First-principles data

Crystal	Symmetry	Theory	Remark	Lowest optical phonon at the zone centre (negative if imaginary) [cm⁻¹]
monoclinic Ag2Mn2AsS6	C2/m, #12	PBEsol	not the ground state	14.05
monoclinic Sb6Se4Te5	C2/m, #12	MACE-MPA-0+D3(BJ) (machine-learned potential)	-	42.40